First-principles data

LuPtSn in F-43m by DFT-r2SCAN -> G 40 GPa, Young's modulus (Y) 106 GPa
(0001)-oriented CuSe surface in P6$_3$mc, slab: large by DFT-r2SCAN -> r²SCAN adsorption energy of COOH -0.94 eV, r²SCAN adsorption energy of HCOO -0.11 eV, adsorption energy of COOH relative to that of HCOO at the r²SCAN level -0.83 eV
(001)-oriented PbLaBi$_4$OSe$_8$ surface in Cm by DFT-r2SCAN (remark: on the first side of (001), O next to La, H to O) -> r2SCAN dissociative adsorption energy of H$_2$O (adjacent fragments) -0.51 eV
ordered RhCd$_{0.125}$Zn$_{0.875}$Sb in R-3m by r²SCAN+rVV10 -> E$_{form}$ -0.4 eV per atom